DFT results

[r2SCAN] Cr7Co (space group #229), far configuration (remark: doubtful): density of states N(E) averaged over approximately E_F ± 0.4 eV = 0.399 states/eV per atom, near-E_F spin polarization = 69.23 %, net μ_spin per cell = 6.373 μB, largest local spin magnetic moment μ_spin = 2.527 μB
[HSE06] (110)-oriented Mg2Y3In surface (space group #123), 10.6 Å thick film: E_vac − E_F = 3.76 eV
[PBEsol+DMFT] (10-10)-oriented MnCoGe surface (space group #189), 10.5 Å thick film: max. long-lived d moment (PM state) = 3.530 μB, maximum instantaneous local moment of a d shell = 3.674 μB
[HSE06] (001)-oriented V3Zn2N surface (space group #213), 6.5 Å thick film (remark: doubtful: the k-mesh, or the interpolation on it, may be too coarse): E_vac − E_F = 3.98 eV
[PBEsol] Ti6Pt7Al16 (space group Fm-3m), Au substituting for Pt (site 1 of 2), 1 in 7: energy of substitution = 1.79 eV
[rev-vdW-DF2] HfIr3B4 (space group #147): density of states N(E) averaged over approximately E_F ± 0.4 eV = 0.255 states/eV per atom
[HSE06] (101)-oriented Ag5Se4 surface (space group #87), 11.8 Å thick film: density of states N(E) averaged over approximately E_F ± 0.2 eV = 0.243 states/eV per atom
[r2SCAN] SnPb3O8 (space group #6): alloy formation enthalpy from the Pnma parent compounds PbO2 and SnO2 = 11.10 meV atom⁻¹
[r2SCAN] ordered Ga0.25Al0.75P0.5As0.5 (space group #38): hole effective mass (harmonic mean over directions) = 0.296 m_e, Hill shear modulus = 49.13 GPa, Young's modulus E in the Hill approximation = 122.9 GPa, Hill-averaged Poisson ratio = 0.251, empirically predicted hardness H_V = 7.419 GPa, longitudinal wave speed c_L in a polycrystal = 6.518 km s⁻¹
[HISS] (100)-oriented YTi2Co2 surface (space group #139), 4.1 Å thick film: E_vac − E_F = 2.52 eV
[r2SCAN] La2GeI2, Br-on-I substitution in a sheet, 1-in-14 replacement (remark: doubtful: the result may have an error that comes from the set-up or the analysis): E_vac − E_CBM = 4.39 eV
[r2SCAN] Rb2K2OBr2 (space group #139), neutral O vacancy, pure-element reservoirs, 35-atom supercell: energy of formation = 4.85 eV
[HSE06] Sn3Ge4Se2Te5 (space group #8), Sb-on-Ge substitution (site 1 of 4), Sb doping level: 25%: calculated energy separation between the highest filled and lowest empty states = 0.000 eV
[r2SCAN] (11-20)-oriented Sc2GeTe surface (space group #160), 7.9 Å thick film: density of states N(E) averaged over approximately E_F ± 0.2 eV = 0.228 states/eV per atom
[r2SCAN+rVV10] Cd2OTe (space group I-42d): volume = 23.4 A^3/atom
[r2SCAN] MgZn3Se4 (space group I-42m): calculated max. energy gap near E_F = 2.181 eV, calculated energy separation between the highest filled and lowest empty states = 2.181 eV